First-principles data

| Compound | Symmetry | Method | Current polarization (j_↑ − j_↓)/(j_↑ + j_↓) [%] | Smallest unscreened plasma frequency for any polarisation direction [eV] | Intraband plasma frequency maximised over crystal directions [eV] | ρ$_{0λ}$ [10⁻¹⁶ Ω m²] | Minimum ρλ over the transport axes [10⁻¹⁶ Ω m²] | Resistivity × electron MFP, worst axis [10⁻¹⁶ Ω m²] |
|---|---|---|---|---|---|---|---|---|
| TiFe$_{3}$ | #225 | r²SCAN | -11 | 4.72 | 4.72 | 10.3 | 10.3 | 10.3 |
| CaMn$_{2}$Pt$_{3}$ | #191 | r²SCAN | 0.0 | 3.77 | 4.41 | 13.6 | 12.3 | 17.3 |
| Mn$_{2}$AlH | #119 | r²SCAN | 0.0 | 1.94 | 2.39 | 28.2 | 23.9 | 44.1 |
| antiperovskite Mn$_{3}$CuN | #221 | r²SCAN | 46 | 3.21 | 3.21 | 20.8 | 20.8 | 20.8 |